According to HSE06 on r2SCAN geometries, an O atom (bonded to 1 In and 2 Ga; 2.73 Å from the defect) at interstitial H (charge -1; as a hydroxyl; nearest metals In at 2.4 Å, Ga at 2.4 Å, Ga at 2.5 Å, Ga at 2.8 Å and Ga at 3.1 Å) in amorphous In-Ga mixed oxide with a molar In-to-Ga ratio of 1:1 (remark: such values missed their lab check; a learned potential made the glass; it may ionize in a larger cell; metals trap two of the electrons, and in HSE06 such forms are almost never as stable as charge +1) has a quadrupole coupling C_Q of ¹⁷O of 3.93 MHz.

According to HSE06 on r2SCAN geometries, an O atom (bonded to 1 In and 2 Ga; 3.10 Å from the defect) at interstitial H (charge +1; as a hydroxyl; nearest metals Ga at 2.4 Å, In at 2.6 Å, Ga at 2.7 Å, Ga at 2.9 Å and Ga at 3.0 Å) in amorphous In-Ga mixed oxide with a molar In-to-Ga ratio of 1:5 (remark: such values missed their lab check; a learned potential made the glass) has a quadrupole coupling C_Q of ¹⁷O of 6.04 MHz.

At the LAK on r2SCAN geometries level, an O atom (bonded to 1 In, 1 Ga and 1 Zn at 1.83 to 2.06 Å) in a-InGaZnO (In:Ga:Zn = 1:4:1) (undefected host, quenched structure no. 7) (remark: such values missed their lab check; a learned potential made the glass) shows a quadrupole coupling C_Q of ¹⁷O of 4.66 MHz.

At the LAK on r2SCAN geometries level, an O atom (bonded to 2 In and 1 Zn; 2.88 Å from the defect) at an O vacancy (charge 0; the missing O was bonded to 2 In and 1 Zn; nearest metals In at 1.2 Å, In at 2.1 Å, Zn at 2.2 Å, Zn at 3.1 Å and In at 3.4 Å) in amorphous In-Zn mixed oxide with a molar In-to-Zn ratio of 5:1 (remark: such values missed their lab check; a learned potential made the glass; the sign means little, as η is near 1) shows a quadrupole coupling C_Q of ¹⁷O of -3.81 MHz.